DFT results

Ge_2O≡Ge dangling bond near the Ge(001)/Al$_2$O$_3$ interface, 0.9 Å into the Ge from interface 1, the upper (001) face of Ge against Al2O3, total charge 0, reaction: Ge• + HF → Ge-F + H by HISS + transition-state theory with a kT/h prefactor (remark: one path at one site in one model; the released atom ends up bonded, not free; the products have a lower arrangement; not checked against measurements) -> log10 of the ZPE-corrected reverse rate constant in s⁻¹ at 125 °C -0.9, log10 of the ZPE-corrected reverse rate constant in s⁻¹ at 400 °C 5.0